DFT results

| crystal | system | functional | remark | stable charge with the Fermi level at the VBM of GaN [e] | stable charge with the Fermi level at the CBM of GaN [e] |
|---|---|---|---|---|---|
| (V_O + N) near the interface of polar-oriented GaN with overlying SiO2 | Ga-face (0001) GaN/a-SiO2 interface 1, 0.7 Å into the SiO2 | DFT-HSE06 | one site in one model; shallow levels aren't counted | 1 | -1 |